Compound	Space group	System	Method	Remark	Result
HgZn4S5	R3m	-	PW91	-	average electron effective mass 0.14 m_0
monoclinic Ba$_2$BiTaO$_6$	-	-	SevenNet-0+D3(BJ) (machine-learned potential)	-	ΔH$_f$ -2.67 eV/atom
Zr2HfGeO8	Cm	-	PBEsol	-	V/N 13.7 Å³ per atom
GeSnO$_3$	#38	-	PBEsol	-	average electron effective mass 0.36 m_0
orthorhombic tridymite (silicon(IV) oxide)	#20	under uniaxial strain of +1.5% in the [100] direction	non-SCC DFTB (tight binding)	-	strain energy per atom 0.437 meV per atom; σ (uniaxial, tension positive) 0.663 GPa
ordered InGa$_{0.5}$Al$_{0.5}$Se$_3$	#187	-	PBE	-	V/N 25.7 Å³ per atom
KEuHfWO$_6$	#216	at 1.5 GPa	PBEsol	-	a 8.001 Å; volumetric mass density 8.420 g/cc; mean NN distance 2.132 Å; minimum first-shell coordination distance d$_{min}$ of Hf 2.057 Å; distance from Hf to its farthest first-shell neighbor 2.057 Å; relative volume variation -0.769 %
VSe$_2$ (vanadium(IV) selenide)	-	free-standing 2D crystal, ε = +3% along the shortest lattice translation, zero transverse strain	PBE	doubtful	net magnetization 0.27 μB per atom